First-principles data

formula & space group & case & functional & remark & result \\
\hline
solid solution of 20 mol% MoS$_{2}$ in WS$_{2}$, Nb-doped at a level of 10^20.6 cm⁻³, after growth at 1000 °C with anion share 0.3 & - & - & r2SCAN & in holes, at the solubility limit & log10 of the doping limit per cm³ 20.48 \\
cubic LaTh$_{3}$CN$_{3}$ & Pm-3m, cubic & - & r²SCAN & - & density 10.18 g/cm³; energy above competing phases 20 meV/atom; cohesive energy 6.85 eV/atom; states at Fermi level 0.32 per eV per atom \\
gahnite (zinc aluminate) & - & silicon replacing aluminum & a hydrogen-like model (on r2SCAN's band mass) & a hydrogen-like estimate & dopant donor level below the conduction-band bottom 0.07 eV; defect's deepest level, from the nearer band edge 0.07 eV \\
hexagonal YCuSn & P6$_{3}$/mmc, hexagonal & - & r²SCAN & - & density 6.86 g/cm³; energy above competing phases 42 meV/atom; cohesive energy 4.39 eV/atom; states at Fermi level 0.28 per eV per atom \\